{"compound": "2H-barium nickelate", "space_group": "P6₃/mmc", "method": "derived from our DFT code (r²SCAN) and from the RPA on formation and cohesion (on r²SCAN's orbitals)", "discrepancy in energy of formation between the random-phase approximation and the exchange-correlation functional [eV per atom]": 0.07}
{"compound": "TiMo₂N₄", "space_group": "Pbcn", "method": "derived from VASP (r²SCAN) and from the RPA on formation and cohesion (on r²SCAN's orbitals)", "discrepancy in energy of formation between the random-phase approximation and the exchange-correlation functional [eV per atom]": 0.20}
{"compound": "Ti₃W₅Ir₂", "space_group": "P4/mmm", "method": "derived from our DFT code (r²SCAN) and from the RPA on formation and cohesion (on r²SCAN's orbitals)", "discrepancy in energy of formation between the random-phase approximation and the exchange-correlation functional [eV per atom]": 0.05}
{"compound": "Ti₂W₃Ni", "space_group": "P4/mmm", "method": "derived from VASP (BEEF-vdW) and from the RPA on formation and cohesion (on r²SCAN's orbitals)", "discrepancy in energy of formation between the random-phase approximation and the exchange-correlation functional [eV per atom]": 0.05}
{"compound": "LaIrSi", "space_group": "P213", "method": "derived from VASP (revTPSS) and from the RPA on formation and cohesion (on r²SCAN's orbitals)", "discrepancy in energy of formation between the random-phase approximation and the exchange-correlation functional [eV per atom]": 0.00}
{"compound": "Ti4MoOs3", "space_group": "Im-3m", "method": "derived from VASP (r²SCAN) and from the RPA on formation and cohesion (on r²SCAN's orbitals)", "discrepancy in energy of formation between the random-phase approximation and the exchange-correlation functional [eV per atom]": 0.10}
{"compound": "Ni3ScF15", "space_group": "R32", "method": "derived from VASP (r²SCAN) and from the RPA on formation and cohesion (on r²SCAN's orbitals)", "discrepancy in energy of formation between the random-phase approximation and the exchange-correlation functional [eV per atom]": 0.26}
{"compound": "niobium phosphide (NbP)", "space_group": "I4₁md", "method": "derived from our DFT code (r²SCAN) and from the RPA on formation and cohesion (on r²SCAN's orbitals)", "discrepancy in energy of formation between the random-phase approximation and the exchange-correlation functional [eV per atom]": 0.03}
{"compound": "Rh(NO₂)₃", "space_group": "R3̄", "method": "derived from VASP (r²SCAN) and from the RPA on formation and cohesion (on r²SCAN's orbitals)", "discrepancy in energy of formation between the random-phase approximation and the exchange-correlation functional [eV per atom]": 0.17}